We ran LAK on r²SCAN geometries on Zn$_2$SnO$_4$ (P$_{4122}$) with 25% of the Sn sites occupied by Mo (3.1×10²¹ cm⁻³) (periodic array of neutral dopants, at the undoped r2SCAN lattice, no spin-orbit coupling) (remark: not checked against measurements) and found that its mean energy of the majority-spin Mo d level in the conduction band relative to the VBM is 2.79 eV, its lower band edge of the majority-channel Mo d resonance in the conduction band with respect to the VBM is 2.62 eV, its upper band edge of the majority-channel Mo d states in the conduction band relative to the VBM is 2.98 eV, its percent occupancy of the majority-spin Mo d resonant level in the conduction band is 0.0 % and its fraction on Mo of the Mo d level in the majority-spin conduction band is 77 %. We ran HSE06 on r²SCAN geometries on Mo-doped rutile GeO$_2$ (P42/mnm) with 6.25% of the Ge sites substituted (2.2×10²¹ cm⁻³) (periodic array of neutral dopants, at the undoped r2SCAN lattice, no spin-orbit coupling) (remark: not checked against measurements) and found that its mean energy of the majority-spin Mo d level in the conduction band relative to the VBM is 4.16 eV, its lower band edge of the majority-channel Mo d resonance in the conduction band with respect to the VBM is 4.15 eV, its upper band edge of the majority-channel Mo d states in the conduction band relative to the VBM is 4.19 eV, its percent occupancy of the majority-spin Mo d resonant level in the conduction band is 0.0 % and its fraction on Mo of the Mo d level in the majority-spin conduction band is 79 %.